DFT results

Q: What does DFT (r2SCAN) give for lithium metastannate (Li2SnO3) in C2/m?
A: The bulk modulus is 99 GPa.

Q: What does RPBE give for the (010) facet of B4Os5Y2 in Fmmm?
A: The barrier to splitting gaseous N2 in RPBE is 0.00 eV, the barrier to splitting adsorbed N2 in RPBE is 1.20 eV, the transition-state energy for splitting N2 in RPBE is -0.29 eV, the adsorption energy of whole N2 in RPBE is -1.49 eV and the energy of N2's fragments side by side in RPBE is -2.47 eV.

Task: estimate the DFT (r2SCAN) result for rock-salt sodium hydride.
Answer: calculated least direct gap 5.26 eV

Q: What does DFT (r2SCAN) give for Si7P6S2 in P2/m?
A: The mean surface energy of the equilibrium shape is 0.45 J/m², the share of the equilibrium shape on its main form of face is 38 %, the flatness of the equilibrium shape is 1.21, the elongation of the equilibrium shape is 2.24, the sphericity of the equilibrium shape is 0.80 and the formation energy of a 5 nm particle is -0.148 eV per atom.

Q: What does HSE06+D3 give for GaAlS3 in R-3m?
A: The calculated least direct gap is 2.94 eV, the density is 3.35 g/cm³ and the energy above competing phases is 29 meV/atom.

Q: What does DFT (r2SCAN) give for KTh4As5 in R-3m?
A: The volume is 29.3 Å³ per atom.

Task: estimate the DFT (r2SCAN) result for the (111) facet of Au2ZnZr in Fm-3m.
Answer: surface energy 1.33 J/m²

Q: What does DFT (r2SCAN) give for LiCaN in Pnma?
A: The density is 2.39 g/cm³, the energy above competing phases is -37 meV/atom and the cohesive energy is 3.59 eV/atom.

Q: What does r2SCAN+rVV10 give for CaRu2Si2 in I4/mmm?
A: The density is 5.93 g/cm³, the cohesive energy is 5.82 eV/atom and the states at Fermi level is 0.284 per eV per atom.

Task: estimate the hybrid DFT (HSE06) result for ordered Ba0.75Sr0.25O in Pm-3m.
Answer: calculated band gap 3.46 eV

Task: estimate the DFT (r2SCAN) result for Si: the Si(001) surface with 1 Ge, 1 O, 1 Si and 3 H added, structure 0f98ff.
Answer: energy from the start -0.40 eV

Task: estimate the r2SCAN+D4 result for ordered AlSe0.5S0.5 in P2/m.
Answer: volume 23.6 Å³ per atom

Task: estimate the r2SCAN+rVV10 result for PdSe36Sn17 in P-3m1.
Answer: formation energy -0.44 eV per atom

Task: estimate the rev-vdW-DF2 result for Pb3TiO6 in R3.
Answer: volume 13.9 Å³ per atom

Task: estimate the r2SCAN+rVV10 result for lutetium orthoaluminate perovskite.
Answer: calculated band gap 6.81 eV

Task: estimate the DFT (r2SCAN) result for AlCu3Ga4 in R-3m.
Answer: bulk modulus 99 GPa

Task: estimate the PBEsol result for MoS2: monolayer MoS2 with 2 Mo and 1 Pd added, structure 7babbd.
Answer: energy from the start 2.32 eV

Q: What does the study of a defect (r2SCAN+rVV10, against HSE06's band edges) give for hydrogen in an interstitial position in ReSeTe in F-43m?
A: The defect's formation energy in mid-gap, under the growth that favours it is 1.59 eV.

Q: What does r2SCAN+rVV10 give for cubic ZrO2 in Fm-3m?
A: The magnetic moment is 0.00 μB per atom.

Task: estimate the DFT (r2SCAN) result for N4Na2PV in I-4.
Answer: magnetic moment 0.00 μB per atom

Task: estimate the r2SCAN+rVV10 result for LaNi4Sr in F-43m.
Answer: formation energy -0.09 eV per atom

Task: estimate the DFT (r2SCAN) result for EuIrP in P213 (remark: the magnetic order is undecided).
Answer: magnetic moment 2.28 μB per atom

Q: What does RPBE give for the (001) surface of ZrPtAu in Cmcm?
A: The barrier to splitting gaseous H2 in RPBE is 0.55 eV, the transition-state energy for splitting H2 in RPBE is 0.55 eV and the energy of H2's fragments side by side in RPBE is -0.12 eV.

Q: What does DFT (r2SCAN) give for the (100) facet of O3PaRb in Pm-3m (another cut) (remark: may be polar)?
A: The surface energy is 1.37 J/m².

Q: What does DFT (r2SCAN) give for spinel dimagnesium silicate?
A: The electronic permittivity by r2SCAN is 2.90.

Task: estimate the hybrid DFT (HSE06) result for Er4VHO3(C2O4)2(HPO3)3·8H2O in P1 (remark: 4f levels left out).
Answer: calculated band gap 4.95 eV

Task: estimate the r2SCAN result for the cation-first AlSb-on-GaSb heterojunction at a strain of +0.9% (remark: positive if it keeps its carrier in the second material).
Answer: valence band offset 0.391 eV and conduction band offset 0.727 eV

Task: estimate the r2SCAN+rVV10 result for La(CN)3 in Fm-3m.
Answer: magnetic moment 0.00 μB per atom

Q: What does r2SCAN+rVV10 give for the (100) surface of ThAs2 in Pnma?
A: The work function is 4.23 eV.

Q: What does r2SCAN+rVV10 give for CsN2 in Immm?
A: The formation energy is -0.30 eV per atom.

Q: What does DFT (r2SCAN) give for C2Hf3N2Nb in R-3m?
A: The magnetic moment is 0.00 μB per atom.

Q: What does vdW-DF3-opt2 give for Ba2I2Rh in R-3m?
A: The density is 5.36 g/cm³, the energy above competing phases is 442 meV/atom and the states at Fermi level is 0.39 per eV per atom.